{"formula": "rhombohedral Cu3NbSSe3", "sg": "R3m", "xc": "DFT (r2SCAN)", "copper phonon band centre [cm-1]": 131, "niobium phonon band centre [cm-1]": 233, "selenium phonon band centre [cm-1]": 160, "sulfur phonon band centre [cm-1]": 274}